Simulation summary

the study of a defect (r2SCAN+rVV10, against HSE06's band edges) run on monoclinic BiIn₃S₄ in Cc, monoclinic, Alᵢ finished: mid-gap defect formation energy in the most favourable chemical-potential limit = 0.29 eV, formation energy of the interstitial with the Fermi level at midgap, referenced to the pure element = -1.30 eV
the study of a defect (r2SCAN+rVV10, against HSE06's band edges) run on Cd3Te2S in P3m1, Ga on Cd's site finished: mid-gap defect formation energy in the most favourable chemical-potential limit = -0.16 eV, formation energy of the defect on its preferred site (Fermi level at midgap, most favourable chemical potentials) = -0.16 eV
the study of a defect (r2SCAN, against HSE06's band edges) run on cubic Ga₄As₃P in P-43m, cubic, Si_As finished: mid-gap defect formation energy in the most favourable chemical-potential limit = 0.18 eV
the study of a defect (r2SCAN, against HSE06's band edges) run on orthorhombic BaZn₂O₃ in Immm, orthorhombic, Hᵢ finished: mid-gap defect formation energy in the most favourable chemical-potential limit = 0.69 eV
the study of a defect (r2SCAN, against HSE06's band edges, with one trapped carrier's self-interaction removed) run on monoclinic gallium oxide, Mg_Ga finished: mid-gap defect formation energy in the most favourable chemical-potential limit = 1.02 eV
the study of a defect (r2SCAN, against HSE06's band edges) run on rutile tin dioxide in P4₂/mnm, tetragonal, Feᵢ finished: mid-gap defect formation energy in the most favourable chemical-potential limit = -0.30 eV, formation energy of the interstitial with the Fermi level at midgap, referenced to the pure element = -0.38 eV
the study of a defect (r2SCAN, against HSE06's band edges, with one trapped carrier's self-interaction removed) run on trigonal GeSiO₄ in P3₁21, trigonal, B_Ge finished: mid-gap defect formation energy in the most favourable chemical-potential limit = 1.06 eV
the study of a defect (r2SCAN, against HSE06's band edges) run on monoclinic Ag₂CdSiTeS₃ in Cm, monoclinic, Ga_Si finished: mid-gap defect formation energy in the most favourable chemical-potential limit = 0.02 eV
the study of a defect (r2SCAN, against HSE06's band edges) run on orthorhombic Bi₂MgO₅ in Pbca, orthorhombic, Ag_Mg finished: mid-gap defect formation energy in the most favourable chemical-potential limit = 0.44 eV
the study of a defect (r2SCAN, against HSE06's band edges) run on monoclinic Cu₁₀Hg₃Zn₂Sn₅S₂₀ in C2, monoclinic, Oᵢ finished: mid-gap defect formation energy in the most favourable chemical-potential limit = 2.34 eV, formation energy of the interstitial with the Fermi level at midgap, referenced to the pure element = -0.21 eV
the study of a defect (r2SCAN+rVV10, against HSE06's band edges) run on Ag2SnTe2S in Cmc21, interstitial Cd finished: mid-gap defect formation energy in the most favourable chemical-potential limit = 1.19 eV, formation energy of the interstitial with the Fermi level at midgap, referenced to the pure element = 0.05 eV
the study of a defect (r2SCAN, against HSE06's band edges) run on tetragonal Ag₆SiO₄(SO₄) in I4₁/amd, tetragonal, As_S finished: mid-gap defect formation energy in the most favourable chemical-potential limit = 0.66 eV, formation energy of the defect on its preferred site (Fermi level at midgap, most favourable chemical potentials) = 0.66 eV